Calculated properties

## bare TiN(100), reaction [C6H6N]* + Ru(cymene)(chd) → [C6H6N]Ru(cymene)* + chd (Ru(cymene)(chd) = (1,3-cyclohexadiene)(p-cymene)ruthenium) at a full inhibitor layer of aniline (bound by aniline → C6H6N* + ½ H2; 4.5 per nm²), less one molecule per cell,, 1.78 nm² cell
r²SCAN+rVV10 results
remark: a spectator ligand has slipped on or left its metal; an unconfirmed saddle
reacting Ru-N distance at the transition state: 2.33 Å
reacting Ru-C distance at the transition state (shortest of 4): 2.16 Å
reacting Ru-C distance at the transition state (longest of 4): 3.10 Å

## amorphous Si3N4 with 4.3 NH2 and 4.3 NH per nm², reaction Ru(tmm)(CO)3 → Ru(tmm)(CO)2* + CO (Ru(tmm)(CO)3 = tricarbonyl(trimethylenemethane)ruthenium) at a full inhibitor layer of 1,2-ethanedithiol (bound by ethanedithiol + NH2* → C2H5S2* + NH3; 3.4 per nm²), less one molecule per cell,, 1.16 nm² cell
r²SCAN+rVV10 results
remark: an unconfirmed saddle; one patch of a glass that a learned potential made; the reference layer relaxed to a lower form; the slab has a lower form
reacting Ru-N distance at the transition state: 2.97 Å
reacting Ru-C distance at the transition state: 2.76 Å

## bare a-HfO2, reaction [C6H6N]* + Ru(tmm)(CO)3 → [C6H6N]Ru(tmm)(CO)2* + CO (Ru(tmm)(CO)3 = tricarbonyl(trimethylenemethane)ruthenium) at a full inhibitor layer of aniline (bound by aniline → C6H6N* + H*; 1.7 per nm²), less one molecule per cell,, 1.19 nm² supercell
r²SCAN+rVV10 results
remark: an unconfirmed saddle; one patch of a glass that a learned potential made; the reference layer relaxed to a lower form
reacting Ru-N distance at the transition state: 2.92 Å
reacting Ru-C distance at the transition state: 2.64 Å

## Rh (111), bare, reaction [C6H6N]* + Ru(tmm)(CO)3 → [C6H6N]Ru(tmm)(CO)2* + CO (Ru(tmm)(CO)3 = tricarbonyl(trimethylenemethane)ruthenium) at a full inhibitor layer of aniline (bound by aniline → C6H6N* + ½ H2; 3.0 per nm²), 0.99 nm² supercell
r²SCAN+rVV10 results
remark: an unconfirmed saddle; r2SCAN+rVV10's magnetism here may be an artefact
reacting Ru-N distance at the transition state: 2.82 Å
reacting Ru-C distance at the transition state: 2.59 Å